First-principles data

The etch step (*Si)2(*SiF)Si• + SF4(g) → (*Si)2(*SiF)SiF + SF3(g) (the dangling bond taking F from SF4) on (2×1) Si(100) with one fluorine atom chemisorbed on each atom of the surface dimers (lateral cell size: 1.18 nm²) was studied in r2SCAN+rVV10 (remark: this method missed its lab check on barriers; semilocal DFT tends to lower or remove radicals' barriers), where its E(TS) − E(adsorbed reactants) equals 0.35 eV, its ΔE‡ measured from the separated reactants equals -0.12 eV and its backward barrier from a reaction intermediate equals 1.95 eV. The reaction GeH4 → GeH3* + H* (dissociative adsorption) on bare Al(111) surface (1.10 nm² simulation cell) was studied in rev-vdW-DF2//r2SCAN+rVV10 (remark: r2SCAN+rVV10 missed its lab check on barriers), where its surface reaction barrier from the adsorbed reactant, E_act equals 0.65 eV, its apparent barrier referenced to separated reactants equals 0.44 eV, its reverse activation barrier Ea(rev) equals 0.56 eV and its ΔE‡_overall, largest rise from any state to a subsequent one equals 0.65 eV.